Computed values

When calcite-type AlBO3 is calculated with r2SCAN, the electronic contribution to the dielectric constant from r2SCAN is 3.03.
When Ca2BC2N2(CN) (P1) is calculated with r2SCAN, the V/N is 16 Å³/atom.
We ran PBEsol+DMFT at 600 K, paramagnetic on Mn5O8 (Imm2) (double counting: following, kelvin: 600) and found that its DMFT band gap in the paramagnetic phase is 1.6 eV, its largest long-lived local moment along one axis in paramagnetic DMFT is 4.8 μB and its max. local √⟨m_z²⟩ (DMFT) is 4.82 μB.
We ran r²SCAN+rVV10 on CsSn2I6 (Fd-3m) and found that its volumetric mass density is 3.82 g cm⁻³, its signed distance to the hull of all other phases (positive above) is 167 meV atom⁻¹, its E_coh is 2.46 eV/atom and its D(EF) is 0.66 per eV per atom.
When SnH4 (C2/c) is calculated with HSE06, the calculated smallest valence-to-conduction band separation at the same k-point is 6.44 eV.
We ran r2SCAN on Cs4BTe2I3 (C2/m) and found that its volumetric mass density is 4.19 g cm⁻³, its signed distance to the hull of all other phases (positive above) is 134 meV atom⁻¹ and its E_coh is 2.89 eV/atom.
We ran r²SCAN+rVV10 on ordered Mg0.5Cd0.5S (Cmmm) and found that its net magnetic moment μ is 0.0 μB/atom.
We ran r2SCAN on LiYSi2O6 (C2/c) and found that its net magnetic moment μ is 0.0 μB/atom.
We ran HSE06 on K2CaMgBi2 (Pccm) and found that its calculated energy band gap is 1.3 eV.
When CsK2Cu3P2 (R-3m) is calculated with r2SCAN, the volumetric mass density is 3.92 g cm⁻³, the signed distance to the hull of all other phases (positive above) is -19 meV atom⁻¹ and the E_coh is 3.03 eV/atom.
We ran r2SCAN on Li2MgGeS4 (I-4) and found that its volumetric mass density is 2.37 g cm⁻³, its signed distance to the hull of all other phases (positive above) is 7 meV atom⁻¹ and its E_coh is 3.77 eV/atom.
We ran r2SCAN on Rb2CoCrS4 (C2) and found that its site magnetic moment (max.) is 2.16 μB, its magnetization is 0.05 T and its lowest energy among non-FM spin configurations, referenced to FM is -106 meV per magnetic atom.
We ran PBEsol, harmonic on Ba2AuN (P63/mmc) and found that its minimum PBEsol ω_opt at Γ (< 0 if imaginary) is 34 cm^-1, its highest zone-centre vibrational frequency in PBEsol neglecting LO–TO splitting is 384 cm^-1, its min ωph(q) over cell-doubling q (PBEsol, < 0 if imaginary) is 11 cm^-1, its most negative phonon frequency (PBEsol, 0 if no imaginary modes) is -11 cm^-1 and its maximum lattice vibrational frequency at the PBEsol level is 384 cm^-1.
We ran HSE06 on YCuS2 (P212121) and found that its calculated smallest valence-to-conduction band separation at the same k-point is 2.09 eV.
We ran rev-vdW-DF2 on Pb2TeI2 (R-3m) and found that its calculated band gap Eg of an isolated single layer is 1.68 eV.
When ScCrC2 (P63/mmc) is calculated with r2SCAN, the rigidity modulus is 138.6 GPa and the Young's modulus of elasticity is 334 GPa.